{"formula": "Ag3NO3Se", "sg": "R3c", "case": "Bi substituting for Ag, 1 in 12", "xc": "DFT (r2SCAN)", "cell length a [Å]": 8.592, "lattice parameter c [Å]": 11.56, "⟨d⟩ from the doped site to its 2 NNs [Å]": 2.436, "change in cell volume per atom [%]": 2.914}
{"formula": "rhombohedral FeZnSn₂O₆", "sg": "#146", "xc": "DFT (r2SCAN)", "cell length a [Å]": 5.317, "lattice parameter c [Å]": 14.12}
{"formula": "rhombohedral Y₈Ge₃PS₄", "sg": "#166", "xc": "DFT (r2SCAN)", "cell length a [Å]": 8.082, "lattice parameter c [Å]": 19.74}
{"formula": "Co3Pt5", "sg": "Cmmm", "xc": "DFT (r2SCAN)", "cell length a [Å]": 7.614, "lattice parameter b [Å]": 7.710, "lattice parameter c [Å]": 3.818}
{"formula": "hexagonal Ba₄CaInAl₅", "sg": "#187", "case": "Si_Al (4-fold site), 1 in 20", "xc": "DFT (r2SCAN)", "cell length a [Å]": 6.034, "lattice parameter c [Å]": 10.91, "⟨d⟩ from the doped site to its 4 NNs [Å]": 2.616, "change in cell volume per atom [%]": -0.004}
{"formula": "orthorhombic Mo₃ReS₄Se₄", "sg": "#44", "case": "Sc_Mo (next to 4 S and 2 Se), 1 in 6", "xc": "r2SCAN+rVV10", "cell length a [Å]": 3.267, "lattice parameter b [Å]": 25.32, "lattice parameter c [Å]": 5.669, "⟨d⟩ from the doped site to its 6 NNs [Å]": 2.522, "change in cell volume per atom [%]": 1.361}
{"formula": "hexagonal NbMoCN", "sg": "#187", "case": "Ti_Mo, 1 in 8", "xc": "DFT (r2SCAN)", "cell length a [Å]": 2.957, "lattice parameter c [Å]": 11.38, "⟨d⟩ from the doped site to its 6 NNs [Å]": 2.192, "change in cell volume per atom [%]": 0.442}
{"formula": "Co2WSi2", "sg": "Fmmm", "xc": "DFT (r2SCAN)", "cell length a [Å]": 4.968, "lattice parameter b [Å]": 4.969, "lattice parameter c [Å]": 9.817, "D_calc [g/cm3]": 9.810, "mean nearest-neighbour (NN) spacing [Å]": 2.298, "mean nearest-neighbour (NN) distance of silicon for a coordination number of 5 [Å]": 2.210}
{"formula": "rhombohedral BiSb₂Te₄", "sg": "#166", "xc": "r2SCAN+D3(BJ)", "cell length a [Å]": 4.479, "lattice parameter c [Å]": 39.63, "D_calc [g/cm3]": 6.967, "mean nearest-neighbour (NN) spacing [Å]": 3.070, "mean interlayer spacing ⟨d⟩ [Å]": 13.21}
{"formula": "cubic Co₇Cu", "sg": "#225", "case": "Au_Cu, 1 in 4", "xc": "DFT (PBEsol)", "cell length a [Å]": 6.997, "⟨d⟩ from the doped site to its 12 NNs [Å]": 2.533, "change in cell volume per atom [%]": 1.809}
{"formula": "Fe₄Ni", "case": "(101̄1)-cut slab, about 8 Å thick ({733} on the underlying cubic axes)", "xc": "DFT (PBEsol)", "cell length a [Å]": 2.425, "lattice parameter b [Å]": 20.04, "mean nearest-neighbour (NN) spacing [Å]": 2.369, "out-of-plane distance between the outermost atoms [Å]": 8.186}
{"formula": "monoclinic Sr₂HfPtO₆", "sg": "#12", "xc": "hybrid DFT (HSE06)", "cell length a [Å]": 9.805, "lattice parameter b [Å]": 5.655, "lattice parameter c [Å]": 5.708}